DFT results

We ran HSE06-D3//r2SCAN+rVV10 on CF3COOH adsorbed on α-cristobalite SiO2(101) with a mixed termination of 2.4 trimethylsiloxy and 2.4 OH nm⁻² (molecular adsorption, coverage 0.61 nm⁻²) (remark: not checked against measurements; distant slab atoms move, so it may depend on the cell's size; one of several forms of this termination; at best metastable, as a reacted form is lower in r2SCAN+rVV10) and found that its adsorption energy, defined as E(adsorbate/surface) − E(surface) − E(free adsorbate) is -0.81 eV.
When AlH2F adsorbed on Ru(0001) is calculated with rev-vdW-DF2 (remark: this method missed its lab check), the energy of adsorption (negative = exothermic) is -3.51 eV and the formation energy referenced to solid Al and gas-phase HF and H2 is -3.95 eV.
We ran HSE06-D3//r2SCAN+rVV10 on SiMeCl3 adsorbed on Si(100)-(2×1), with one OH and one H on each dimer, and every OH on the same side of the row (molecular adsorption, coverage 0.85 nm⁻²) (remark: not checked against measurements; the clean slab may have lower forms) and found that its adsorption energy, defined as E(adsorbate/surface) − E(surface) − E(free adsorbate) is -0.52 eV.
We ran rev-vdW-DF2//r2SCAN+rVV10 on Sn(NEtMe)4 adsorbed on hydroxylated α-Al2O3(0001), with 15.3 bridging OH per nm² (molecular adsorption, coverage 0.73 nm⁻²) (remark: not checked against measurements) and found that its adsorption energy, defined as E(adsorbate/surface) − E(surface) − E(free adsorbate) is -0.94 eV.
When clean amorphous HfO2 with adsorbed NH3 (molecular adsorption, coverage 0.84 nm⁻²) is calculated with RPBE-D3//r2SCAN+rVV10 (remark: not checked against measurements; one small patch, and a learned potential made the glass), the adsorption energy, defined as E(adsorbate/surface) − E(surface) − E(free adsorbate) is -1.61 eV.
We ran r2SCAN+rVV10 on N-(trimethylsilyl)dimethylamine on clean Mo(110) (molecular adsorption, coverage 0.89 nm⁻²) (remark: this method missed its lab check; at best metastable, as a reacted form is lower in r2SCAN+rVV10) and found that its adsorption energy, defined as E(adsorbate/surface) − E(surface) − E(free adsorbate) is -1.33 eV.
We ran r2SCAN+rVV10 on hexafluorobutadiene adsorbed on bare rutile TiO2(110) (molecular adsorption, coverage 0.87 nm⁻²) (remark: not checked against measurements; the gap nearly closes, so it's sensitive to the cell and method; depends on the slab's thickness) and found that its adsorption energy, defined as E(adsorbate/surface) − E(surface) − E(free adsorbate) is -1.59 eV.
When InMe3 adsorbed on β-Si3N4(0001) with 6.0 NH2 and 6.0 NH per nm² (molecular adsorption, coverage 0.67 nm⁻²) is calculated with rev-vdW-DF2//r2SCAN+rVV10 (remark: not checked against measurements), the adsorption energy, defined as E(adsorbate/surface) − E(surface) − E(free adsorbate) is -0.88 eV.
When SiH3OC(CF3)(CHC(CF3)(O)) on the (211) surface of rhodium is calculated with r2SCAN+rVV10//rev-vdW-DF2 (remark: the same calculation in rev-vdW-DF2 missed its lab check; some starts fell apart, so it may be short-lived; the slab's lower magnetic state isn't used), the energy of adsorption (negative = exothermic) is -3.01 eV and the formation energy relative to H2O(g), CH4(g), SiH4(g), HF(g) and H2(g) is 7.30 eV.
We ran optB88-vdW//rev-vdW-DF2 on the CH(CH3)CH2CH2CH2CH2 ring adsorbed on Ir(111) (remark: the same calculation in rev-vdW-DF2 missed its lab check) and found that its energy of adsorption (negative = exothermic) is -0.87 eV and its formation energy with CH4(g) and H2(g) as reference states is 3.15 eV.